Rb2AuCl [R-3m], (10-10) surface, 5.4 Å film
functional: r2SCAN+D3(BJ)
ionisation energy: 4.47 eV

orthorhombic CuGeO3 [Pmma], Bi substituting for Cu, 1 in 6
functional: DFT (r2SCAN)
remark: not the ground state
total spin moment per cell: 4 μB
highest spin moment of any atom: 0.655 μB

potassium scandium sulfide KScS$_2$ [R$\bar{3}$m, No. 166], (11$\bar{2}$0)-oriented surface, 9.5 Å film
functional: HISS
remark: doubtful: it includes the strain energy of another functional's geometry
surface energy σ: 0.69 J m-2

osmium ruthenium arsenide Os$_5$Ru$_4$As$_6$ [R3, No. 146]
functional: DFT (PBEsol)
density of electronic states g(E) within roughly 0.4 eV on either side of the Fermi level: 0.715 states/eV per atom
mixing energy relative to Ru$_3$As$_2$ and Os$_3$As$_2$ in the P$\bar{3}$m1 structure: 0.923 meV atom⁻¹

Y3Ru2Zn [P4/mmm], (101) surface, 12.9 Å film
functional: HISS
density of electronic states g(E) within roughly 0.2 eV on either side of the Fermi level: 0.461 states/eV per atom

niobium molybdenum silicide Nb$_2$Mo$_3$Si$_{10}$ [Fmmm, No. 69], neutral antisite Mo on the Nb sublattice, 45-atom cell, from the pure elements
functional: DFT (r2SCAN)
defect formation energy: -0.11 eV

Au$_4$Ag intermetallic [C2/m, No. 12], (110)-oriented surface, 6.9 Å film
functional: DFT (r2SCAN)
surface energy σ: 1.14 J m-2

NbHfSeTe$_3$ [Pm, No. 6], neutral Nb vacancy, 24-atom cell
functional: TASK
density of electronic states g(E) within roughly 0.4 eV on either side of the Fermi level: 0.377 states/eV per atom

Ta$_2$RuAl$_3$ intermetallic [P6$_3$/mmc, No. 194], (10$\bar{1}$0)-oriented surface, 13.3 Å film
functional: hybrid DFT (HSE06)
calculated band gap E$_g$: 0.00 eV

Ti$_4$RhAg intermetallic [P4/mmm, No. 123]
functional: DFT (PBEsol)
lowest zone-center optical phonon frequency (negative if imaginary): 92.82 1/cm

ZrNbAlC [P-3m1], (11-20) surface, 8.0 Å film
functional: DFT (PBEsol)
vacuum work function: 3.26 eV

yttrium manganese sulfide Y$_2$MnS$_4$ [Cmc2$_1$, No. 36], neutral Y vacancy (7-fold site), 28-atom cell
functional: r2SCAN+rVV10
remark: not the ground state
total spin moment per cell: 17 μB
highest spin moment of any atom: 4.404 μB

AlInAsSb [P3m1, No. 156]
functional: PBE0-1/3
calculated width of the largest electronic gap close to E$_F$: 1.571 eV
calculated gap between the highest occupied and lowest unoccupied levels: 1.571 eV

MoLaO$_4$F [C2/m, No. 12], P substituting for O (site 1 of 3), 1 in 16
functional: DFT (PBEsol)
total spin moment per cell: 1 μB
highest spin moment of any atom: 0.328 μB

PtSSe [R$\bar{3}$m, No. 166], I substituting for Se, 1 in 8
functional: HSE06+D3(BJ)
calculated width of the largest electronic gap close to E$_F$: 0.288 eV
calculated gap between the highest occupied and lowest unoccupied levels: 0.000 eV

L12 Pt$_3$Zr, (111)-oriented surface, 4.6 Å film
functional: hybrid DFT (HSE06)
calculated band gap E$_g$: 0.00 eV